First-principles data

compound  case  method  remark  result
Ru(CH3C(CH2)CC(CH2)CH3)/Ru(10-11)  -  rev-vdW-DF2  -  adsorbate net charge from Bader charge analysis -0.77 e; work function shift on adsorption at 1 adsorbate per 0.93 nm² -1.15 eV; top harmonic vibrational frequency of the adsorbed species 2998 cm^-1
C2 adsorbed on the Mo(110) surface precovered with 14.3 × 10^14 O atoms/cm²  slab area 1.12 × 10⁻¹⁴ cm² per cell  rev-vdW-DF2  the surface itself rearranges; the layer rearranges into a higher form than its reference, and a lower one may exist; an adsorbed atom has sunk below the surface; the search may have missed a lower arrangement of the layer  adsorbate net charge from Bader charge analysis -2.17 e; ΔWF on adsorption -0.48 eV; top harmonic vibrational frequency of the adsorbed species 810 cm^-1